DFT results

formula & symmetry & case & functional & remark & result \\
\hline
Mg2AlNbO6 & I4/m & - & r2SCAN & doubtful & hole effective mass (harmonic mean over directions) 1.021 m₀ \\
BaPtWO6 & P312 & - & r2SCAN & - & hole effective mass (harmonic mean over directions) 1.406 m₀ \\
ScAgO2 & P63/mmc & +1% biaxial strain in the (0001) plane & r2SCAN & - & hole effective mass (harmonic mean over directions) 1.820 m₀; strain energy 1.686 meV atom⁻¹; mean in-plane stress σ$_{∥}$ (positive = tensile) 2.376 GPa \\
AlGa$_{2}$BAs$_{4}$ & P$\bar{4}$2m & - & PBEsol & - & hole effective mass (harmonic mean over directions) 0.165 m₀; VRH shear modulus G 50.87 GPa; E$_{VRH}$ 126.5 GPa; elastic modulus C$_{11}$ 134.5 GPa; elastic modulus C$_{12}$ 57.58 GPa \\
Y$_{4}$N$_{2}$O$_{3}$ & C2/m & - & PBEsol & doubtful & hole effective mass (harmonic mean over directions) 1.722 m₀ \\
AgSbTe & C2/c & - & r2SCAN & doubtful & hole effective mass (harmonic mean over directions) 0.279 m₀ \\
K3In2I5 & C2/m & - & PBEsol & - & hole effective mass (harmonic mean over directions) 0.974 m₀; VRH shear modulus G 6.14 GPa; E$_{VRH}$ 16.12 GPa; ν (Hill average) 0.314; speed of sound (longitudinal, polycrystalline) 2.407 km/s \\
GaAl5N6 & P31m & - & MVS & - & hole effective mass (harmonic mean over directions) 0.713 m₀ \\
YCsO$_{2}$ & R$\bar{3}$m & - & r2SCAN & doubtful & hole effective mass (harmonic mean over directions) 1.208 m₀ \\
In2MnZnF6 & Fm-3m & - & r²SCAN+rVV10 & doubtful & hole effective mass (harmonic mean over directions) 1.977 m₀ \\
TlRb$_{2}$NO$_{4}$ & Imm2 & - & LDA & doubtful & hole effective mass (harmonic mean over directions) 1.996 m₀ \\
Bi4Sb2S3 & P-3m1 & - & r²SCAN+rVV10 & - & hole effective mass (harmonic mean over directions) 0.210 m₀ \\
Rb3NbSe3Te & R3m & - & LDA & - & hole effective mass (harmonic mean over directions) 1.651 m₀ \\
FeBaAsO$_{6}$ & P312 & - & r2SCAN & not the ground state & hole effective mass (harmonic mean over directions) 3.152 m₀; maximum site-projected spin moment 2.429 Bohr magnetons \\
MgSnPAs & I212121 & - & r2SCAN & - & hole effective mass (harmonic mean over directions) 0.268 m₀ \\
Ba$_{4}$As$_{2}$HBr & R$\bar{3}$m & - & rev-vdW-DF2 & doubtful & hole effective mass (harmonic mean over directions) 1.492 m₀ \\
HgPb$_{2}$S$_{2}$Se & P$\bar{3}$m1 & - & PBEsol & - & hole effective mass (harmonic mean over directions) 0.478 m₀ \\
TaLi$_{3}$S$_{3}$Te & R3m & - & r2SCAN & - & hole effective mass (harmonic mean over directions) 1.855 m₀ \\
Sr$_{2}$BaO$_{3}$ & P$\bar{3}$m1 & - & r2SCAN & doubtful & hole effective mass (harmonic mean over directions) 1.168 m₀ \\
ordered CsMgP$_{0.5}$As$_{0.5}$ & P4mm & - & PBEsol & doubtful & hole effective mass (harmonic mean over directions) 0.742 m₀ \\
HfBaSb$_{2}$O$_{8}$ & C2/m & - & r2SCAN & doubtful & hole effective mass (harmonic mean over directions) 3.547 m₀ \\
ordered Hg$_{0.375}$Zn$_{0.625}$S$_{0.875}$Se$_{0.125}$ & P3m1 & - & HLE16 & - & hole effective mass (harmonic mean over directions) 0.652 m₀ \\
ordered AlP$_{0.25}$As$_{0.75}$ & P$\bar{4}$m2 & - & r²SCAN+D4 & - & hole effective mass (harmonic mean over directions) 0.290 m₀ \\
ordered Ga$_{0.25}$Al$_{0.75}$As$_{0.5}$P$_{0.25}$Sb$_{0.25}$ & Cm & - & r²SCAN+D3(BJ) & - & hole effective mass (harmonic mean over directions) 0.241 m₀; enthalpy of mixing ΔH$_{mix}$ from the R3m end members GaAl$_{3}$P$_{3}$Sb and GaAl$_{3}$As$_{3}$Sb 2.529 meV atom⁻¹ \\
BiBa$_{2}$SbO$_{5}$ & P2$_{1}$ & - & r2SCAN & doubtful & hole effective mass (harmonic mean over directions) 2.275 m₀ \\
RbIF$_{6}$ & R$\bar{3}$m & - & PBEsol & - & hole effective mass (harmonic mean over directions) 4.141 m₀; VRH shear modulus G 5.75 GPa; E$_{VRH}$ 15.03 GPa; elastic modulus C$_{11}$ 24.49 GPa; elastic modulus C$_{12}$ 12.54 GPa \\
BiCa$_{4}$S$_{2}$I & I4/mmm & - & PBEsol & - & hole effective mass (harmonic mean over directions) 0.345 m₀; VRH shear modulus G 27.28 GPa; E$_{VRH}$ 67.40 GPa; elastic modulus C$_{11}$ 102.0 GPa; elastic modulus C$_{12}$ 15.05 GPa \\
ordered In$_{0.5}$Al$_{0.5}$As$_{0.25}$Sb$_{0.75}$ & P$\bar{4}$m2 & - & TM & - & hole effective mass (harmonic mean over directions) 0.111 m₀ \\
PbSn$_{3}$Ca$_{2}$Te$_{6}$ & C2 & - & vdW-DF3-opt1 & - & hole effective mass (harmonic mean over directions) 0.124 m₀ \\
Pb$_{2}$K$_{2}$Se$_{3}$ & C2/m & - & PBEsol & doubtful & hole effective mass (harmonic mean over directions) 0.466 m₀ \\
NbGaO$_{4}$ & I$\bar{4}$ & - & mBEEF & doubtful & hole effective mass (harmonic mean over directions) 5.478 m₀ \\
BiMgRb & P4/nmm & - & TPSS & - & hole effective mass (harmonic mean over directions) 0.422 m₀ \\